Al₃Cu₂IrHf₃ [P-62m], (11-21)-oriented surface, outermost layer IrAl, subsurface Hf and, on the other side, outermost layer 2 Cu, subsurface 2 Hf / r²SCAN / mean surface energy: 2.01 J/m² / mean tensile surface stress averaged over directions: 1.6 N/m
gamma′-AlPt₃, (100)-oriented surface, outermost layer 2 Pt, subsurface PtAl and, on the other side, outermost layer PtAl, subsurface 2 Pt / r²SCAN / mean surface energy: 2.08 J/m² / mean tensile surface stress averaged over directions: 1.8 N/m
Al₇Sr₈ [P2₁3], (111)-oriented surface, outermost layer 3 Al, subsurface 3 Sr and, on the other side, outermost layer 3 Al, subsurface 3 Al and 3 Sr / r²SCAN / mean surface energy: 0.66 J/m² / mean tensile surface stress averaged over directions: 0.1 N/m
Pt₅Pa [F-43m], (110)-oriented surface, outermost layer 2 Pt, subsurface PaPt₃ and, on the other side, outermost layer PaPt₃, subsurface 2 Pt / r²SCAN / mean surface energy: 1.79 J/m² / mean tensile surface stress averaged over directions: 1.2 N/m
orthorhombic strontium tin oxide [Pnma], (010)-oriented surface, outermost layer SrO, subsurface O and, on the other side, outermost layer O, subsurface Sn / r²SCAN / mean surface energy: 1.32 J/m² / filled surface states above valence top: 0.21 eV / empty surface states below conduction bottom: 0.96 eV / mean tensile surface stress averaged over directions: 2.1 N/m
AlTi₂C MAX phase, (0001)-oriented surface, outermost layer Al, subsurface Ti and, on the other side, outermost layer Ti, subsurface C / r²SCAN / mean surface energy: 2.16 J/m² / mean tensile surface stress averaged over directions: 2.0 N/m
SrPdSn3 [I4mm], (001) surface, ending in Sr over Sn and, on the other side, ending in Pd over 2 Sn / r²SCAN / mean surface energy: 0.76 J/m² / mean tensile surface stress averaged over directions: -0.2 N/m
Al₂ZrSc [P4/mmm], (100)-oriented surface, outermost layer ScZr, subsurface 2 Al and, on the other side, outermost layer 2 Al, subsurface ScZr / r²SCAN / mean surface energy: 1.78 J/m² / mean tensile surface stress averaged over directions: 1.2 N/m
SnP₂N₄ [Cmm2], (110)-oriented surface, outermost layer a half layer of Sn₂N₄, subsurface 2 N and, on the other side, outermost layer a half layer of Sn₂N₄, subsurface 2 P / r²SCAN / mean surface energy: 1.49 J/m² / filled surface states above valence top: 0.18 eV / empty surface states below conduction bottom: 1.38 eV / mean tensile surface stress averaged over directions: -0.2 N/m
defect zinc blende Si₃P₄, (110)-oriented surface, outermost layer P, subsurface 2 Si and, on the other side, outermost layer SiP₂, subsurface P / r²SCAN / mean surface energy: 1.07 J/m² / mean tensile surface stress averaged over directions: 0.3 N/m
tetragonal CaTiO3 [I4/mcm], (001) surface, ending in CaO over TiO2 and, on the other side, ending in TiO2 over CaO / r²SCAN / mean surface energy: 1.31 J/m² / filled surface states above valence top: 1.07 eV / mean tensile surface stress averaged over directions: 1.1 N/m
SnHgCu₂Te₂Se₂ [C2], (110)-oriented surface, outermost layer Hg, subsurface Te and, on the other side, outermost layer Se, subsurface Cu, Se and Sn / r2SCAN+rVV10 / mean surface energy: 0.57 J/m² / mean tensile surface stress averaged over directions: 0.7 N/m
Ga₅IrSc₃ [P-62m], (0001)-oriented surface, outermost layer Sc₃Ir, subsurface 5 Ga and, on the other side, outermost layer 5 Ga, subsurface Sc₃Ir / r²SCAN / mean surface energy: 2.04 J/m² / mean tensile surface stress averaged over directions: 1.0 N/m
Ta₃S₅ [P1], (001)-oriented surface, outermost layer Ta, subsurface S and S and, on the other side, outermost layer S, subsurface S, Ta and S / r²SCAN / mean surface energy: 1.13 J/m² / mean tensile surface stress averaged over directions: 0.1 N/m
GaIn₄Zn [I422], (101)-oriented surface, outermost layer a half layer of In, subsurface Ga and, on the other side, outermost layer a half layer of In, subsurface In and Zn / r²SCAN / mean surface energy: 0.45 J/m² / mean tensile surface stress averaged over directions: 0.9 N/m
AlVMn₂ [Fm-3m], (111)-oriented surface, outermost layer Mn, subsurface Al and, on the other side, outermost layer V, subsurface Mn / r²SCAN / mean surface energy: 2.26 J/m² / mean tensile surface stress averaged over directions: 0.5 N/m